Simulation summary

When W2SiB2 [Cmmm] is calculated with r2SCAN, the ΔHf is -0.14 eV per atom. We ran Meep, on r2SCAN on LaMg4Cu [P-62m] and found that its wire-grid polarizer extinction ratio at 193 nm is 1.8 dB and its wire-grid transmittance T at λ = 193 nm is 24 %. We ran r2SCAN+rVV10 on Cs2SnO2 [P-1] and found that its total magnetic moment per atom is 0.00 μ_B/atom. When Nb6PdPt [Pm-3] is calculated with Eliashberg theory (on r2SCAN's linear response, with PBEsol's spin-orbit correction), the Sommerfeld coefficient γ (r2SCAN, SOC-corrected where applicable) is 34.39 mJ/(mol K²), the anisotropic Eliashberg Tc (r2SCAN, with any spin-orbit correction) is 11.6 K, the electron-phonon interaction constant λ is 1.12, the isotropic Eliashberg Tc is 12.0 K, the relative width of the superconducting gap distribution on the Fermi surface in r2SCAN, with any spin-orbit coupling correction is 27 % and the clean-limit London penetration depth (r2SCAN, with any spin-orbit correction) is 111 nm. We ran r2SCAN on ZnIn2GeN4 [Pmn21] and found that its bulk modulus is 157 GPa. When MnCo3Ga4 [P4/mmm] is calculated with r2SCAN, the maximum local moment m_max is 3.20 Bohr magnetons, the Js is 0.25 T, the abs(P(EF)) is 17 % and the ferromagnetic stabilization energy relative to the lowest competing magnetic order is 36 meV per magnetic atom. When Tm2Te4O11 [C2/c] is calculated with r2SCAN, the r2SCAN electronic dielectric constant is 4.40. When ZrNbSi [I4/mmm] is calculated with r2SCAN, the total magnetic moment per atom is 0.00 μ_B/atom.